Simulation summary

Q: What does DFT-r2SCAN give for monoclinic Pd1 V5 in C2/m, #12?
A: The formation energy per atom is -0.1 eV/atom.

Task: estimate the HSE03+SOC result for monoclinic Al4 Ca1 Pd2 Si2 Sr1 in C2, #5 ((100)-plane biaxial strain: +2.4%).
Answer: DOS near EF (about ±0.2 eV) 0.239 states/eV per atom

Q: What does HSE06+D3 give for tetragonal C1 Se2 in P4₂/mnm, #136 (at a pressure of 3 GPa)?
A: The unit-cell edge length a is 5.095 Å, the unit-cell parameter c is 5.725 Å, the ρ_calc is 3.798 g/cm3, the average distance from each atom to its closest neighbor is 1.680 Å, the shortest C nearest-neighbour distance is 1.680 Å and the maximum distance from C to its first-shell neighbors is 1.680 Å.

Q: What does SevenNet-l3i5 (machine-learned potential) give for 6H-ZnS (+1.5% axial strain in the [112̄0] direction)?
A: The total energy per atom referenced to zero strain is 1.130 meV per atom and the uniaxial stress (tension positive) is 1.192 GPa.

Task: estimate the DFT (LDA) result for tetragonal Ni1 O6 Re1 Sr2 in I4/m, #87.
Answer: magnetization M 0.2 Bohr magnetons per atom

Task: estimate the DFT-r2SCAN result for monoclinic Hf1 Mo2 O8 Ta1 in C2/m, #12.
Answer: DOS near EF (about ±0.4 eV) 0.233 states/eV per atom, spin polarization near the Fermi level 99.91 % and max. atomic spin moment ms 2.126 μB

Task: estimate the MN15-L result for orthorhombic B1 C1 Ta1 W2 in Pmc2₁, #26.
Answer: DOS near EF (about ±0.2 eV) 0.453 states/eV per atom

Q: What does MS-PBEl give for tetragonal Fe1 Ga1 Pt2 in P4/mmm, #123 (remark: doubtful: it includes the strain energy of another functional's geometry)?
A: The formation energy per atom is -0.5 eV/atom.

Task: estimate the TASK result for InGa3PSb3 in Amm2.
Answer: hole conductivity effective mass (directional harmonic mean) 0.107 mₑ

Q: What does DFT-PBEsol give for tetragonal Ge2 La2 O1 Y2 in I4/mmm, #139?
A: The formation energy per atom is -1.5 eV/atom.

Q: What does r2SCAN+rVV10 give for trigonal F2 N2 O6 Ti1 in P3̄m1, #164?
A: The theoretical electronic band gap is 1.6 eV.

Q: What does DFT-PBEsol give for tetragonal Ag2 Pt5 V1 in I4/mmm, #139?
A: The volume is 15 Å^3/atom.

Q: What does r2SCAN+SOC give for hexagonal Ge1 Pt2 Si2 in P6₃/mmc, #194?
A: The volume is 16 Å^3/atom.

Task: estimate the PBEsol+U result for SrY3Mg4 in P4/mmm.
Answer: DOS near EF (about ±0.2 eV) 1.219 states/eV per atom

Task: estimate the DFT-PBEsol result for orthorhombic Al5 Ru3 Ti1 in Imm2, #44.
Answer: theoretical electronic band gap 0.0 eV

Q: What does r2SCAN+D3(BJ) give for triclinic C₅H₅NTe₃ in P1̄, #2?
A: The volume is 15 Å^3/atom.

Task: estimate the DFT-HSE06 result for rhombohedral Al1 Cu2 In1 O4 in R3̄m, #166 (at the lattice parameters of Cu₂InGaO₄).
Answer: me* 0.63 mₑ

Task: estimate the DFT-PBEsol result for tetragonal Ag5 Au2 in I4/mmm, #139 (+2% biaxial strain in (100), no Poisson relaxation).
Answer: total energy per atom referenced to zero strain 11.72 meV per atom and average of the two in-plane principal stresses (tension taken as positive) 5.272 GPa

Task: estimate the optB86b-vdW result for SrHfSb in I4/mmm.
Answer: theoretical electronic band gap 0.0 eV

Q: What does HSE06@PBE give for MgZnSe2 in I-42d?
A: The theoretical electronic band gap is 3.0 eV.

Task: estimate the r2SCAN+rVV10 result for Pb4AtI7 in Cm.
Answer: unit-cell edge length a 29.47 Å, cell length b 4.566 Å, unit-cell parameter c 7.905 Å, ρ_calc 6.246 g/cm3, average distance from each atom to its closest neighbor 3.242 Å and conventional unit-cell parameter β 105.6 degrees

Task: estimate the DFT-HSE06 result for Ca2MgHgP4 in I-4m2 (remark: doubtful: it includes the strain energy of another functional's geometry).
Answer: formation energy per atom -0.5 eV/atom

Task: estimate the r2SCAN+D3(BJ)+SOC result for rhombohedral C1 I1 N1 in R3m, #160.
Answer: formation energy per atom 0.4 eV/atom
Experimentally, C1 I1 N1 (R3m) has a formation enthalpy of 166.2 kJ/mol (298 K).

Q: What does GLLB-SC give for Tl2MgCl2I2 in I4/mmm (at 1.5 GPa)?
A: The theoretical electronic band gap is 5.0 eV.